When the gas-phase dissociative ionization e⁻ + Zn(acac) → Zn + acac⁺ (rearranged) + 2 e⁻ (acac: acetylacetonato) is calculated with PBE0-D3(BJ)//ωB97X-D3(BJ) (remark: not checked against measurements), the thermochemical threshold energy at 0 K is 10.08 eV.
When dissociative electron attachment to gas-phase C2F5CH=CH2 giving F⁻ + CF3CFCHCH2 (parent molecule: 3,3,4,4,4-pentafluoro-1-butene) is calculated with B2GP-PLYP-D3(BJ)//ωB97X-D3(BJ) (remark: not checked against measurements), the thermochemical threshold energy at 0 K is 1.00 eV.
We ran B2GP-PLYP-D3(BJ)//ωB97X-D3(BJ) on the gas-phase dissociative electron attachment e⁻ + GaCl(NMe2) → Ga(NMe2) + Cl⁻ (remark: not checked against measurements) and found that its thermochemical threshold energy at 0 K is -1.05 eV.
When the gas-phase dissociative ionization e⁻ + MoOI2 → MoI2⁺ + O + 2 e⁻ is calculated with CCSD(T)//ωB97X-D3(BJ) (remark: not checked against measurements; some of this molecule's thresholds have a large triples correction), the thermochemical threshold energy at 0 K is 14.79 eV.